Simulation summary

Q: What does r2SCAN+rVV10 with HSE06 band edges give for rhombohedral B6As (10-11) grown on rock-salt MgO (100)?
A: The valence band lineup (film measured from the substrate) is -0.62 eV and the conduction band lineup (film measured from the substrate) is -3.93 eV.

Q: What does r2SCAN+rVV10 with HSE06 band edges give for chalcopyrite AgAlTe2 (110) grown on hexagonal MoSe2 (0001)?
A: The valence band lineup (film measured from the substrate) is -0.15 eV and the conduction band lineup (film measured from the substrate) is 0.41 eV.